Simulation summary

Q: What does r2SCAN give for orthorhombic Mn2Fe3Al3 (space group Immm, no. 71)?
A: The bulk modulus K is 118 GPa.